Relaxed structures from a DFT study of Ti on Hf's site next to Zr on Hf's site in HfO2 (Pca21)

They can include metastable forms, forms that only their symmetry keeps from distorting, and reference structures, such as a clean host or a free molecule. Many lattices were held, and may come from another functional. Learned potentials proposed many of the starting structures, and made any amorphous part.

A supercell with the defect (46 Hf, 96 O, 1 Ti and 1 Zr atoms, charge -2, net moment 2 μB), relaxed in HSE06:
144
Lattice="-5.2461 -10.0602 5.0588 -5.2461 5.0301 -10.1176 5.2461 -5.0301 -10.1176" pbc="T T T"
Hf -0.179 -1.136 -17.737
O -1.413 -4.846 -16.443
O -1.4 0.199 -16.43
O -0.708 -2.167 -15.89
Hf -2.466 -6.218 -15.179
Hf 0.17 -3.85 -15.174
Hf -2.44 -1.168 -15.17
O -3.84 -5.217 -13.913
O -1.212 -4.832 -13.905
O -3.834 -0.185 -13.908
O -1.211 0.189 -13.905
O -1.912 -7.207 -13.372
O -4.541 -2.859 -13.357
O 0.691 -2.863 -13.365
O -1.926 -2.165 -13.356
O -4.509 -7.882 -13.256
Hf -2.831 -8.897 -12.652
Hf -5.417 -6.226 -12.641
Hf -0.182 -6.208 -12.645
Hf -2.8 -3.862 -12.645
Hf 2.455 -3.872 -12.636
Hf -0.17 -1.175 -12.642
Hf -2.804 1.182 -12.629
O -4.037 -10.254 -11.36
O -1.406 -9.872 -11.382
O -4.032 -5.223 -11.379
O 1.183 -5.214 -11.384
O 3.778 -4.92 -11.44
O -1.421 -4.847 -11.381
O -4.035 -0.199 -11.381
O -1.408 0.183 -11.386
O -3.309 -7.912 -10.785
O -5.943 -7.187 -10.806
O -0.705 -7.2 -10.825
O -3.328 -2.868 -10.83
O 1.9 -2.869 -10.833
O -5.945 -2.176 -10.842
O -0.711 -2.172 -10.837
O -3.309 2.13 -10.795
Hf -2.447 -11.232 -10.113
Hf -5.07 -8.885 -10.108
Hf 0.175 -8.897 -10.103
Hf -2.452 -6.212 -10.108
Hf 2.809 -6.184 -10.111
Hf -5.082 -3.865 -10.112
Hf 0.165 -3.861 -10.118
Hf -2.453 -1.173 -10.118
Hf -5.072 1.172 -10.099
O -3.84 -5.223 -8.852
O 1.371 -5.235 -8.859
O -6.458 -4.856 -8.855
O -1.227 -4.839 -8.851
O -6.449 0.173 -8.851
O -1.215 0.183 -8.866
O -3.839 -10.253 -8.846
O -1.218 -9.88 -8.846
O 3.945 -4.853 -8.827
O -3.833 -0.204 -8.848
O -1.938 -12.248 -8.327
O -4.547 -7.892 -8.29
O 0.697 -7.888 -8.295
O -7.17 -7.198 -8.294
O -1.919 -7.192 -8.289
O 3.336 -7.223 -8.314
O -4.535 -2.867 -8.303
O 0.706 -2.866 -8.311
O -7.14 -2.188 -8.328
O -1.914 -2.174 -8.313
O -4.557 2.148 -8.287
Hf -2.794 -8.891 -7.584
Hf 2.452 -8.885 -7.581
Hf -5.424 -6.2 -7.577
Hf -0.171 -6.197 -7.582
Hf -8.079 -3.857 -7.554
Hf -2.795 -3.859 -7.586
Hf 2.461 -3.875 -7.606
Hf -5.42 -1.181 -7.579
Hf -0.168 -1.174 -7.601
Hf -2.805 1.181 -7.587
Zr -0.176 -11.289 -7.528
O -9.177 -5.313 -6.36
O -4.033 -10.245 -6.328
O 1.211 -10.205 -6.32
O -1.421 -9.817 -6.308
O -4.018 -5.219 -6.325
O 1.223 -5.211 -6.325
O -6.618 -4.812 -6.323
O -1.401 -4.831 -6.322
O -4.03 -0.187 -6.322
O -1.405 0.182 -6.343
O -8.55 -2.788 -5.874
O -0.756 -12.18 -5.798
O -3.33 -7.88 -5.774
O 1.916 -7.874 -5.769
O -5.957 -7.194 -5.778
O -0.697 -7.179 -5.763
O -3.321 -2.86 -5.781
O 1.928 -2.863 -5.761
O -5.924 -2.153 -5.762
O -0.697 -2.168 -5.788
O -3.325 2.163 -5.772
Hf -2.422 -11.254 -5.06
Hf -5.073 -8.881 -5.059
Hf 0.165 -8.881 -5.054
Hf -7.721 -6.175 -5.063
Hf -2.446 -6.196 -5.054
Hf -5.072 -3.854 -5.057
Hf -2.44 -1.172 -5.054
Ti 0.205 -13.932 -5.012
Hf 0.185 -3.841 -5.045
O -3.848 -10.244 -3.803
O -1.213 -9.87 -3.791
O -3.834 -5.211 -3.795
O -6.467 -4.843 -3.802
O -1.208 -4.845 -3.794
O -3.835 -0.196 -3.794
O -1.21 0.193 -3.818
O -9.083 -5.296 -3.737
O -4.538 -7.885 -3.256
O -1.915 -7.203 -3.255
O -1.909 -2.184 -3.271
O -1.934 -12.211 -3.218
O -7.156 -7.212 -3.24
O -4.54 -2.861 -3.244
O 0.703 -2.858 -3.229
Hf -2.793 -8.898 -2.541
Hf -5.43 -6.202 -2.53
Hf -0.176 -6.204 -2.524
Hf -2.795 -3.846 -2.515
Hf -0.165 -1.137 -2.492
O -4.026 -10.255 -1.285
O -1.412 -9.864 -1.26
O -4.039 -5.222 -1.266
O -1.415 -4.855 -1.264
O -3.325 -7.89 -0.749
O -5.957 -7.205 -0.735
O -3.334 -2.858 -0.722
O -0.702 -2.194 -0.716
Hf -2.45 -11.229 0.008
Hf -5.069 -8.892 -0.021
Hf -2.452 -6.216 0.012
O -3.854 -10.241 1.237
O -3.806 -5.193 1.253
O -4.525 -7.874 1.734
